Task: estimate the optB88-vdW//rev-vdW-DF2 result for the dissociation of adsorbed N<sub>2</sub>H<sub>4</sub> into 2 adsorbed NH<sub>2</sub> on Rh(111) at a Cp precoverage of 1.3 nm⁻² (1.57 nm² cell) (remark: not checked against measurements).
Answer: reaction energy at infinite separation of the adsorbed species -1.43 eV